Simulation summary

r2SCAN predicts that Li5BiO (lithium bismuth oxide) in Cmme has a crystallographic density D_x of 4.00 g/cm³ and an energy of cohesion of 2.98 eV/atom.

r2SCAN gives Ni3SiH in Pm-3m a crystallographic density D_x of 7.72 g/cm³, an energy relative to competing phases of 46 meV per atom, an energy of cohesion of 4.50 eV/atom and a N(E_F) of 0.72 per eV per atom.

r2SCAN gives Cu2ZrRuO6 (copper zirconium ruthenium oxide) in P1 a crystallographic density D_x of 6.27 g/cm³, an energy relative to competing phases of 65 meV per atom, an energy of cohesion of 5.41 eV/atom and a N(E_F) of 0.09 per eV per atom.

r2SCAN+rVV10 predicts that WP2Se7 in C2 has a crystallographic density D_x of 4.84 g/cm³, an energy relative to competing phases of 52 meV per atom and an energy of cohesion of 3.61 eV/atom.